dehydrated a-SiO2 (strained, exposed Si sites, 1.4 free OH nm⁻²), C atom (bonded to 3 H and O; C-O 1.44 Å; one of 2 alike) of intact adsorbed SiPh(OMe)3, adsorbate coverage of 0.69 per nm²; r2SCAN ΔSCF on r2SCAN+rVV10 geometries (remark: not checked against measurements; one small patch, and a learned potential made the glass; the surface is metastable, as it has a lower form; at best metastable, as a reacted form is lower); ΔBE(C 1s) referenced to C with 3 H neighbors and one O neighbor in gaseous SiPh(OMe)3 0.20 eV; initial-state part of the C 1s shift (relative to C bonded to 3 H and O in gaseous SiPh(OMe)3) 1.15 eV; final-state (screening) part of the C 1s shift (relative to C bonded to 3 H and O in gaseous SiPh(OMe)3) -0.95 eV
Ir(111), with a quarter layer of O in fcc hollows (2×2), C atom (in C10H28N5Ta; bonded to 3 H and N; one of 9 alike) of reacted Ta(NMe2)5 (split into C10H28N5Ta (on Ir and O) and 2 × H (on Ir)), coverage 0.98 per nm²; r2SCAN ΔSCF on r2SCAN+rVV10 geometries (remark: not checked against measurements; other products may be lower); C 1s BE shift (adsorbate-free surface WF added, ref. C bonded to 3 H and N in PDMAT gas) 0.61 eV
hydroxylated monoclinic HfO2(001), with 7.6 bridging OH per nm², C atom (in C5H5Mg; bonded to H, 2 C and Mg; one of 5 alike) of the adsorbed product of the step O-H* + MgCp2 → O-Mg(C5H5)* + CpH, coverage 0.95 per nm²; PBEsol ΔSCF on r2SCAN+rVV10 geometries (remark: not checked against measurements; the product may have lower forms); C 1s core-level shift (CLS) referenced to the C atom with H, 2 C and Mg neighbors in an isolated MgCp2 molecule -1.18 eV
(0001) surface of ruthenium with every fcc hollow occupied by one hydrogen atom, C atom (in a molecule with no bond to the surface; bonded to 3 H and O; 3.7 Å above the adsorbate-free surface's top heavy atom; one of 3 alike) of intact adsorbed Hf(OMe)4, adsorbate coverage of 0.99 per nm²; PBEsol ΔSCF on r2SCAN+rVV10 geometries (remark: not checked against measurements; the hole is probably overscreened in this small cell); core-level C 1s binding-energy shift (relative to C bonded to 3 H and O in gaseous Hf(OMe)4, after adding the adsorbate-free surface's work function) -1.03 eV